First-principles data

(10-10)-oriented Ti3Zn2O8 surface (P63mc, #186) by r²SCAN+rVV10 (remark: a learned potential puts a cut that couldn't be used 0.27 J/m² lower; the crystal distorts in a learned potential) → semilocal electron affinity 4.03 eV, semilocal ionisation energy 6.75 eV
Sc4Ni5Mg10O21 (C2/c, #15) by r²SCAN+U → computed band gap 3.8 eV
WEr4N4 (P4/nmm, #129) by r2SCAN meta-GGA → shear modulus 140 GPa, Young's modulus 339 GPa
TaSc3O7 (Cmcm, #63) by r2SCAN meta-GGA → density 5.64 g/cm³, cohesive energy 7.17 eV/atom